formula & space group & case & theory & remark & result \\
\hline
SnGeSi2O8 & Imm2 & - & PBEsol & - & electron effective mass m* 0.31 m₀ \\
CdBe4Se5(100) surface & I-4m2 & 3.7 Å thick & PBEsol & - & mean NN distance 2.172 Å; slab thickness between the outermost nuclei 3.422 Å; separation of the closest pair of atoms 2.114 Å \\
lonsdaleite (C) & P63/mmc & (0001) surface, 12.5 Å film, hydrogen-capped & HSE06@PBE & - & VBM depth below vacuum 3.70 eV \\
HfTiO4 & P21/c & (010) surface, 9.5 Å film & r2SCAN & - & VBM depth below vacuum 7.94 eV \\
Ga2AlAs2Sb & I-4m2 & (100) surface, 8.4 Å film & HSE06@PBE & - & theoretical band-gap energy 1.40 eV \\
MoReS4 & C2/m & sheet, 1L & LDA & - & N(E) within ~0.2 eV of E_F 0.565 states/eV per atom \\
CuAlTe2(11-20) surface & R-3m & 6.0 Å thick & PBE & - & mean NN distance 2.734 Å; slab thickness between the outermost nuclei 3.953 Å; separation of the closest pair of atoms 2.650 Å \\
HgGeSe2(100) surface & Pmn2_1 & 5.9 Å thick & PBE & doubtful: it includes the strain energy of another functional's geometry & surface formation energy 0.28 J m⁻² \\
Pt2S2SeTe & Cm & (010) surface, 5.6 Å film & r2SCAN & - & WF 5.40 eV \\
InGaAlSb3 & P1 & neutral Al vacancy (site 1 of 2), 24-atom cell, from the pure elements & PBEsol & - & defect formation energy 2.10 eV \\
Ga7AlN8 & Cm & Si_N defect (site 2 of 6), 1-in-24 replacement & r2SCAN & - & total magnetic moment per cell 1 μB; highest spin moment of any atom 0.169 μB \\
C15 ZrV2 & Fd-3m & neutral V-on-Zr antisite, 24-atom cell & RPBE & doubtful & N(E) within ~0.4 eV of E_F 1.735 states/eV per atom \\
simple cubic Ge & Pm-3m & neutral N_i defect, 32-atom supercell, elemental reference states & RPBE & doubtful: it includes the strain energy of another functional's geometry & defect formation energy 3.29 eV \\
NbWGe2Si2(010) surface & Cm & 8.2 Å thick & PBEsol & - & surface formation energy 2.49 J m⁻² \\
GeSb2S2Te2 & R3m & - & LDA & without LO-TO splitting & ω_max(Γ) 244 1/cm \\
Co2B(101) surface & I4/mcm & 4.8 Å thick & PBE & - & N(E) within ~0.2 eV of E_F 1.244 states/eV per atom; spin polarization near E_F -65.54 %; highest spin moment of any atom 1.190 μB \\
HfTe2 & P-3m1 & sheet, 1L & PBE+D3(BJ) & - & energy of cleavage 0.51 J m⁻² \\
KLiSnN2 & P-4m2 & - & WC & - & elastic stiffness coefficient c13 27.18 GPa; elastic stiffness coefficient c33 85.53 GPa; elastic stiffness coefficient c44 4.77 GPa; Poisson's ratio (Hill) 0.339 \\
LiBeBO3(010) surface & P-1 & 11.9 Å thick & HSE06@PBE & - & theoretical E_g^dir 6.460 eV \\
Ga2Al2P3As & Pm & +3.6% biaxial strain in the (100) plane (hexagonal {0001}) & PBEsol & - & lattice parameter along the a axis 6.668 Å; cell length b 4.038 Å; c 6.986 Å \\
MgTiGeO5 & Amm2 & - & PBE0 & - & theoretical max. energy gap near E_F 5.178 eV; theoretical E_LUMO − E_HOMO 5.178 eV \\
Al2CS(11-20) surface & P3m1 & 6.9 Å thick & HSE06@PBE & - & theoretical E_g^dir 2.490 eV \\
calcite-type AlBO3 & - & P_O defect, 16.7% P-doped & r2SCAN & - & lattice parameter along the a axis 4.793 Å; c 14.33 Å; average nearest-neighbor distance at the doped site 1.821 Å; ΔV/V (per-atom volumes) 18.85 % \\
IrCo2Ni & - & (100) film, about 10 Å thick ({100} on the underlying tetragonal axes) & PBE & - & magnetic moment 1.13 Bohr magnetons per atom \\